Computed values

| Formula | Space group | Functional | Remark | Result |
|---|---|---|---|---|
| Sr2PtGa3 | Pmm2 | r²SCAN | - | mean Bader charge on strontium atoms 1.40 e; mean Bader charge on platinum atoms -1.47 e; mean Bader charge on gallium atoms -0.44 e |
| Hf3O3N2 | Cmcm | r²SCAN | - | VB1–VB2 splitting 0.11 eV |
| W2Co3P | P63/mmc | r²SCAN | metallic, and in good metals electrons carry most of the heat | ratio of bulk modulus to shear modulus 1.77; speed of sound (longitudinal) 6.41 km/s; transverse wave speed cT 3.64 km/s; mean sound speed 4.04 km/s; θD 532 K; minimum lattice thermal conductivity κ_min 1.5 W/mK |
| SrMg2O3 | Immm | r²SCAN | - | dE_g/dP 41.1 meV/GPa; calculated volume deformation potential of the band gap aV -5.02 eV; calculated dE_g^dir/d ln V -5.02 eV; hydrostatic bulk modulus 122 GPa |
| Rb2KTl3Br6 | C2/m | r2SCAN+rVV10 | - | effective electron mass at 20° to the [10−1] direction 0.69 m₀; electron mass transverse to that direction 0.39 m₀ |
| La5PdTe4 | I4/mmm | r2SCAN+rVV10 | - | volume 32.7 Å3/atom |
| YRh5Sn2 | Immm | r²SCAN | elastically unstable | C44 45.9 GPa; C55 -10.9 GPa; C66 50.1 GPa |
| Y3Ag4SnS8 | R-3m | r²SCAN | - | CIE L* 56; CIELAB red-green coordinate a* 5; CIELAB yellow-blue coordinate b* -2; CIE 1976 a,b chroma 5 |
| ZnTa2O6 | P321 | r²SCAN | - | energy above hull (E_hull) 17 meV atom⁻¹; cohesive energy Ec 6.60 eV per atom; density 8.69 g/cc; SOC-corrected formation energy -2.773 eV per atom |
| C10H10N5O6V | P-1 | r2SCAN+rVV10 | - | mean Bader charge on vanadium atoms 2.25 e; mean Bader charge on carbon atoms 0.80 e; mean Bader charge on oxygen atoms -1.12 e; mean Bader charge on nitrogen atoms -1.28 e; mean Bader charge on hydrogen atoms 0.29 e |
| C16H24CoN6O12 | P-1 | r2SCAN+rVV10 | - | electron effective mass me* at 7° from a 10 m₀; me* at 9° from the ab-plane normal 50 m₀ |
| Ti4TaIn3 | I4/mmm | r²SCAN | - | net spin moment 0.00 μB per atom |
| YNiIrSi2 | I-4m2 | r²SCAN | - | volume 15.7 Å3/atom |
| PaHI2 | R3m | r2SCAN+rVV10 | - | Pa local moment 1.19 μB |
| La2InBi | Cmcm | r2SCAN+rVV10 | - | shear modulus G 26.2 GPa; modulus of elasticity in tension 67.0 GPa; lateral contraction ratio ν 0.28; density 7.14 g/cc; hydrostatic bulk modulus 50.0 GPa; universal anisotropy 1.2 |
| Sr3CaBi2 | Ibam | r2SCAN+rVV10 | - | max. atomic-sphere spin moment ms 0.24 μB |
| PtCrSe4 | C2/m | r2SCAN+rVV10 | - | max. atomic-sphere spin moment ms 2.77 μB |
| HfFeAl2 | Pnma | r²SCAN | - | net spin moment 0.05 μB per atom |
| ScCu2Au | Pmmn | r²SCAN | - | volume 15.2 Å3/atom |
| Ca4FeO5 | C2/m | r2SCAN+U | - | hole effective mass at 5° from the c* axis 20 m₀; hole effective mass along [010] 31 m₀ |
| Sc2ZnIn3 | Fmmm | r²SCAN | - | CIE L* 77; CIELAB red-green coordinate a* 2; CIELAB yellow-blue coordinate b* 2; CIE 1976 a,b chroma 2 |
| holmium dihydride | Fm-3m | r²SCAN | - | electronic density of states at the Fermi level N(EF) 0.20 per eV per atom |
| Gd6Co2Ga | Immm | r²SCAN | - | d ln M/d ln V 0.27; hydrostatic bulk modulus 49.1 GPa |
| TiNb5C5 | C2/m | r²SCAN | metallic, and in good metals electrons carry most of the heat | ratio of bulk modulus to shear modulus 1.58; speed of sound (longitudinal) 8.27 km/s; transverse wave speed cT 4.85 km/s; mean sound speed 5.37 km/s; θD 700 K; minimum lattice thermal conductivity κ_min 1.9 W/mK |
| Rh2FeGe | P4/mmm | r²SCAN | - | volume 13.6 Å3/atom |
| MgRuIrSi | F-43m | r²SCAN | - | CIE L* 67; CIELAB red-green coordinate a* -5; CIELAB yellow-blue coordinate b* -7; CIE 1976 a,b chroma 9 |
| PtIn3 | Cmcm | r²SCAN | metallic, and in good metals electrons carry most of the heat | ratio of bulk modulus to shear modulus 2.67; speed of sound (longitudinal) 3.58 km/s; transverse wave speed cT 1.79 km/s; mean sound speed 2.01 km/s; θD 214 K; minimum lattice thermal conductivity κ_min 0.51 W/mK |
| Y2ScPtGa3Ge2 | Amm2 | r²SCAN | - | mean imaginary dielectric constant ε₂ due to interband transitions at wavelengths of 800 to 2500 nm 23 |
| C10H7ClO | Pna21 | r2SCAN+rVV10 | - | Cl 3p electron count per atom (filled states) 5.1; centre of gravity of the occupied Cl 3p states with respect to the top of the valence band -3.61 eV |
| Hf2TiRu | P4/mmm | r²SCAN | - | net spin moment 0.00 μB per atom |
| MgZr4Zn | P4/mmm | r²SCAN | - | mean Bader charge on magnesium atoms 0.92 e; mean Bader charge on zirconium atoms 0.14 e; mean Bader charge on zinc atoms -1.22 e |
| CuAg2Zn5 | I4/mmm | r²SCAN | - | unscreened intraband plasma energy 8.73 eV; minimum unscreened plasma energy over polarizations 8.54 eV; lowest plasmon energy 10.87 eV; plasmonic figure of merit −ε′/ε″ at 633 nm 0.89; total solar absorptance of an opaque surface 22 %; light transmittance τv of a 10 nm layer 24 % |